Computed values

When the splitting of adsorbed H2 into 2 adsorbed hydrogen atoms on the ruthenium (0001) surface carrying 5.9 CO species per square nanometer (1.02 nm² cell) is calculated with optB88-vdW//rev-vdW-DF2 (remark: not checked against measurements), the reaction energy (each species adsorbed separately) is -0.61 eV. When the gas-phase abstraction by H from Cu(N,N'-dimethylacetamidinate), giving Cu(CH3NC(CH2)NCH3) + H2 (Me-amd: N,N'-dimethylacetamidinate) is calculated with PBE0-D3(BJ)//ωB97X-D3(BJ) (remark: the same calculation in ωB97M-V missed its lab check on transition metals' reaction enthalpies), the reaction enthalpy at 298 K is -26.5 kJ/mol. We ran r²SCAN with HSE06 band edges on a La-for-Dy substitution in cubic dysprosium oxide (on the 8a site with 6 O neighbours at a mean 2.28 Å, with the pure elements as reservoirs) (remark: the guest's 4f shell is frozen; not checked against measurements) and found that its formation energy with Fermi level in mid gap is 0.51 eV. We ran HSE06-D3(BJ)//r²SCAN+rVV10 on the reaction N-H* + Si2H6 → N-SiH2(SiH3)* + H2 (first ligand exchange) on β-Si3N4(0001) with respective NH2 and NH surface densities of 6.0 and 6.0 nm⁻² (1.50 nm² cell) (remark: not checked against measurements) and found that its adsorption energy before reaction (negative if bound) is -0.44 eV, its reaction energy (from the separated reactants to the separated products) is -0.71 eV, its reaction energy (from the separated reactants to the adsorbed products, before desorption) is -0.78 eV and its desorption energy of the gaseous product is 0.07 eV.